1. (010) Fe5PtPdNi3 surface (space group Amm2), 3.6-Å-thick slab: DFT-HSE06 (remark: doubtful) spin polarization near the Fermi level -31.25 %
2. Hf4Ti15MnNb4N24 (space group I4mm): DFT-PBEsol DOS within ~0.4 eV of EF 0.426 states/eV per atom, spin polarization near the Fermi level 2.92 %, maximum site-projected spin moment 3.354 μ_B
3. Ba3FeO4 (space group R-3c): PBEsol+SOC maximum site-projected spin moment 3.229 μ_B, maximum on-site orbital magnetic moment (absolute value) 0.015 μ_B
4. Sc4AsTe4 (space group I4/m): DFT-PBEsol incompressibility 55 GPa
5. Sr2HgP2 (space group Cmc21), substitutional antimony on the phosphorus site (8-fold site), substitution level 1/12: DFT-r2SCAN ΔE_sub 0.3 eV
6. InGa6Sb7 (space group P1): DFT-r2SCAN lattice parameter a 4.381 Å, unit cell dimension b 9.785 Å, lattice parameter c 10.73 Å
7. CuClI (space group P-1), (010) surface, 11.7 Å film: DFT-HSE06 workfunction 6.8 eV
8. (010) YScMn2CSi2 surface (space group Cm), 7.4-Å-thick slab: DFT-HSE06 (remark: doubtful) workfunction 3.8 eV
9. (110) Ag2SiAs2 surface (space group I-42d), 14.4-Å-thick slab: sX-LDA theoretical energy band gap 1.2 eV
10. Ca3InN3 (space group P63/m), (0001) surface, 7.5 Å film: DFT-r2SCAN surface energy γ 0.6 J m-2
11. IrCuAl2 (space group Fm-3m), neutral Cu-on-Al antisite, 32-atom cell: DFT-HSE06 DOS within ~0.4 eV of EF 0.297 states/eV per atom
12. (110) V4W3Cr surface (space group P4/mmm), 6.4-Å-thick slab: DFT-r2SCAN workfunction 4.9 eV